Calculated properties

formula	case	functional	remark	result
gas-phase ion-pair formation e⁻ + AlMe2(iPr) → AlMe2⁺ + iPr⁻ + e⁻	-	B2GP-PLYP-D3(BJ)//ωB97X-D3(BJ)	not checked against measurements	0 K thermochemical limit for the reaction 9.45 eV
boron interstitial at the coincident-site interface joining RuAl(110) to the Si-terminated 3C-SiC(111) face	solute coverage 1 atom per 1.64 nm², 13:20 coincidence cell, 16.1° rotation, SiC strained 0.8% and -1.3%	DFT-PBEsol	the same calculation in r2SCAN missed its lab check; an idealized interface, with no sites tried inside the SiC; a lower, rearranged form isn't counted; includes a transfer of charge that parted faces wouldn't have	change in ideal work of separation per segregant atom, Rice-Wang thermodynamic model, segregant on the SiC fracture surface (negative if embrittling) -0.20 eV